Within DFT (r2SCAN), a phosphorus oxynitride(011) slab (I2_12_12_1, orthorhombic) (remark: about 0.6 eV less on a face of like energy) is found to have a semilocal electron affinity of 3.48 eV and a semilocal ionisation energy of 9.29 eV.

Within r2SCAN+rVV10, an aluminum monoselenide(0001) slab (P6_3/mmc, hexagonal) is found to have a semilocal electron affinity of 4.09 eV and a semilocal ionisation energy of 5.35 eV.

Within r2SCAN+rVV10, the (100) surface of alpha-GaO(OH) (Pnma) is found to have a semilocal electron affinity of 3.53 eV and a semilocal ionisation energy of 7.90 eV.

Within r2SCAN+U+rVV10, a Mg3NiO4(100) slab (Pm-3m, cubic) (remark: from the mean of two faces 0.4 eV apart) is found to have a semilocal electron affinity of 1.36 eV and a semilocal ionisation energy of 5.27 eV.